Crystal & Case & Theory & Remark & Segregation energy at the most favourable site relative to the corresponding bulk Al3Sc site, negative if bound [eV] \\
\hline
Mo substituting for Al at the Σ3 (112)[1-10] symmetric tilt grain boundary in L12 Al3Sc & 0.61 solute atoms per nm² & PBEsol & not checked against measurements & -0.62 \\